First-principles data

- Ir(100) with adsorbed CH3CH2CHC: rev-vdW-DF2 shortest bond from adsorbate C to surface Ir 2.15 Å, longest C-C bond length within the adsorbate 1.53 Å